Computed values

r2SCAN meta-GGA run on Si3 Ti5 (P63/mcm, No. 193), interstitial F (F(i)) diffusion, top of the minimum-energy path for diffusion along [001], 3 Ti in the first coordination shell of F finished: d_min(F-Ti) = 2.02 Å, F offset from the nearest ideal Ti position = 1.86 Å, jump length of F = 2.56 Å